{"formula": "MgGa2SnN4", "sg": "I-42m", "case": "Pb substituting for Sn, 1 in 4", "xc": "PET-OMat-S (machine-learned potential)", "substitution energy [eV]": 1.9}
{"formula": "hexagonal GeSb4Te7", "sg": "P-3m1", "case": "carbon dopant on a germanium site, 1 out of 4", "xc": "r2SCAN+rVV10", "substitution energy [eV]": 4.2}
{"formula": "delafossite AgInO2", "case": "tellurium dopant on an indium site, 1 out of 7", "xc": "LDA", "remark": "doubtful: it includes the strain energy of another functional's geometry", "substitution energy [eV]": 3.1}
{"formula": "AgInTe2", "sg": "I-42d", "case": "sulfur dopant on a tellurium site, 1 out of 16", "xc": "HSE06", "remark": "doubtful: it includes the strain energy of another functional's geometry", "substitution energy [eV]": -0.1}
{"formula": "rock-salt TiC", "sg": "Fm-3m", "case": "rhodium dopant on a titanium site, 1 out of 16", "xc": "MS-PBEl", "remark": "doubtful: it includes the strain energy of another functional's geometry", "substitution energy [eV]": 3.8}
{"formula": "EuPt4In", "sg": "F-43m", "case": "strontium dopant on a europium site, 1 out of 4", "xc": "PBEsol", "substitution energy [eV]": 0.7}
{"formula": "Mg2Ni3O8", "sg": "C2/m", "case": "S substituting for O (next to 1 Mg and 2 Ni), 1 in 16", "xc": "SCAN+rVV10", "remark": "doubtful: it includes the strain energy of another functional's geometry", "substitution energy [eV]": 1.7}
{"formula": "In7Te10", "sg": "R32", "case": "titanium dopant on an indium site (site 1 of 3), 1 out of 14", "xc": "MACE-MPA-0 (machine-learned potential)", "substitution energy [eV]": 0.5}
{"formula": "YMn2PN", "sg": "Cmcm", "case": "lutetium dopant on an yttrium site, 1 out of 6", "xc": "MACE-MPA-0 (machine-learned potential)", "substitution energy [eV]": 0.0}
{"formula": "B2 RuAl", "case": "molybdenum dopant on a ruthenium site, 1 out of 16", "xc": "MS1", "remark": "doubtful: it includes the strain energy of another functional's geometry", "substitution energy [eV]": 1.3}
{"formula": "Zr2MoFe3", "sg": "R-3m", "case": "titanium dopant on a zirconium site, 1 out of 12", "xc": "r2SCAN", "substitution energy [eV]": 0.2}
{"formula": "Y3Ni8Ag", "sg": "R3m", "case": "Sr substituting for Y (next to 12 Ni and 4 Y), 1 in 9", "xc": "HSE06", "remark": "doubtful: it includes the strain energy of another functional's geometry", "substitution energy [eV]": 1.7}
{"formula": "AgBi3O4Br2", "sg": "Amm2", "case": "Pb substituting for Bi (site 2 of 3), 1 in 9", "xc": "PBEsol", "remark": "doubtful: it relaxed to a cell whose proportions differ from the given one's by over 8%", "substitution energy [eV]": 1.0}
{"formula": "Cd4ZnSe2Te3", "sg": "C2", "case": "iodine dopant on a tellurium site (site 3 of 3), 1 out of 9", "xc": "HSE06", "remark": "doubtful: it includes the strain energy of another functional's geometry", "substitution energy [eV]": 1.2}
{"formula": "PtNiCu2", "sg": "I4/mmm", "case": "iron dopant on a nickel site, 1 out of 8", "xc": "r2SCAN", "remark": "doubtful: the cells may be in different spin or electronic states, so their differences needn't come from the stated change", "substitution energy [eV]": -0.4}
{"formula": "cubic ReO3", "sg": "Pm-3m", "case": "H substituting for O, 1 in 24", "xc": "PBEsol", "remark": "doubtful", "substitution energy [eV]": 3.1}
{"formula": "Mg7Y3Ru", "sg": "P6_3/mmc", "case": "lanthanum dopant on an yttrium site, 1 out of 12", "xc": "mBEEF", "remark": "doubtful: it includes the strain energy of another functional's geometry", "substitution energy [eV]": 0.0}
{"formula": "KBrF6", "sg": "R-3m", "case": "Rb substituting for K, 1 in 8", "xc": "PBEsol", "substitution energy [eV]": -0.1}
{"formula": "Al8C3N4", "sg": "R-3m", "case": "arsenic dopant on an aluminum site (next to 1 N), 1 out of 24", "xc": "r2SCAN", "substitution energy [eV]": 4.4}
{"formula": "Pd3Bi2MnO8", "sg": "P-1", "case": "antimony dopant on a bismuth site, 1 out of 4", "xc": "r2SCAN", "substitution energy [eV]": 0.2}
{"formula": "YAu2Si2", "sg": "I4/mmm", "case": "aluminum dopant on a silicon site, 1 out of 10", "xc": "LDA", "remark": "doubtful: it includes the strain energy of another functional's geometry", "substitution energy [eV]": -0.2}
{"formula": "Zr6FeSb2", "sg": "P31m", "case": "hafnium dopant on a zirconium site (14-fold site), 1 out of 18", "xc": "r2SCAN+SOC", "remark": "doubtful: it includes the strain energy of another functional's geometry", "substitution energy [eV]": 0.0}
{"formula": "La4PoTe3", "sg": "Pm-3m", "case": "bismuth dopant on a polonium site, 1 out of 4", "xc": "HSE06", "remark": "doubtful", "substitution energy [eV]": 0.2}
{"formula": "ZnSnPSb", "sg": "I2_12_12_1", "case": "lead dopant on a tin site, 1 out of 8", "xc": "r2SCAN+rVV10", "substitution energy [eV]": 0.6}